Simulation summary

## vacancy-compensated Sc-doped Pca2₁ HfO₂, Sc on 6.25% of cation sites and vacancies on 1.56% of O sites, (111) film at -3% biaxial strain, one quasi-random Hf30Sc2O63 cell, uniform polarization reversal with oxygen crossing the cation planes, through Pbcm
r²SCAN+rVV10 results
remark: not checked against measurements
switching barrier Eb: 135.5 meV per formula unit
energy of the polarization-reversed state with respect to the starting state, for a fixed dopant arrangement: 9.8 meV per formula unit
spontaneous polarisation along c, taken as half the switched charge: 66.9 μC/cm2
out-of-plane Ps: 40.3 μC/cm2